First-principles data

formula	system	method	remark	result
a-InGaZnO (In:Ga:Zn = 10:1:1)	O atom (neighbours In at 2.13 Å (which has 6 O), In at 2.16 Å (5 O), In at 2.16 Å (6 O), In at 2.23 Å (5 O); 2.61 Å from the defect) at interstitial H (charge -1; as H on metal; nearest metals In at 1.8 Å, In at 2.1 Å, In at 2.8 Å, In at 2.8 Å and In at 2.8 Å)	HSE06 on r2SCAN geometries	such values missed their lab check; a learned potential made the glass; usually not the lowest form at this charge	electric quadrupole coupling constant C_Q of the O-17 nucleus -1.43 MHz; quadrupolar asymmetry parameter η_Q 0.53
amorphous InGaZnO4 of low density (5.24 g/cm³)	O atom (bonded to 1 In and 2 Ga; to 1 In, 1 Ga and 1 Zn without the defect; 2.55 Å from the defect) at an O vacancy holding one H (charge -1; as H on metal; the missing O was bonded to 1 In, 1 Ga and 1 Zn; nearest metals Zn at 1.5 Å, Ga at 1.9 Å, In at 2.2 Å, Zn at 2.7 Å and In at 3.1 Å)	r2SCAN	such values missed their lab check; a learned potential made the glass; metals trap two of the electrons, and in HSE06 such forms are almost never as stable as charge +1	electric quadrupole coupling constant C_Q of the O-17 nucleus 5.30 MHz; quadrupolar asymmetry parameter η_Q 0.28
a-Ga-Zn-O (cation ratio Ga:Zn = 1:2)	O atom (bonded to 4 Zn at 1.94 to 2.00 Å) (the higher in coupling of 2 such), defect-free quenched configuration #2	r2SCAN	such values missed their lab check; a learned potential made the glass	electric quadrupole coupling constant C_Q of the O-17 nucleus 1.88 MHz; quadrupolar asymmetry parameter η_Q 0.68
a-InGaZnO (In:Ga:Zn = 3:1:2)	O atom (bonded to 3 In and 1 Zn; 3.89 Å from the defect) at interstitial H (charge -1; as a hydroxyl; nearest metals In at 2.3 Å, In at 2.4 Å, In at 2.4 Å, In at 2.8 Å and In at 2.9 Å)	HSE06 on r2SCAN geometries	such values missed their lab check; a learned potential made the glass; it may ionize in a larger cell; metals trap two of the electrons, and in HSE06 such forms are almost never as stable as charge +1	electric quadrupole coupling constant C_Q of the O-17 nucleus -2.21 MHz
a-InGaZnO (In:Ga:Zn = 2:2:1)	O atom (bonded to 2 In and 1 Ga; 3.18 Å from the defect) at interstitial H (charge -1; as H on metal; nearest metals Ga at 1.8 Å, In at 2.0 Å, In at 2.7 Å, In at 3.0 Å and Ga at 3.0 Å)	r2SCAN	such values missed their lab check; a learned potential made the glass; usually not the lowest form at this charge	electric quadrupole coupling constant C_Q of the O-17 nucleus 5.04 MHz; quadrupolar asymmetry parameter η_Q 0.44